First-principles data

Within GW (G₀W₀@PBEsol), Sc2AlN3 (P-3m1) (+2.4% uniaxial strain along [0001]) is found to have a computed smallest direct gap of 2.830 eV.
ordered Mg₀.₅Cd₀.₂₅Zn₀.₂₅O (#6) was studied in PBE, where its computed smallest direct gap equals 1.216 eV.